Compound, Space group, Case, Method, Length of the defect's H-Nb bond [Å]
monoclinic HfO2, P21/c, "Nb on Hf's site next to interstitial H, charge -1, C1 symmetry", PBEsol at r2SCAN's lattice, 1.799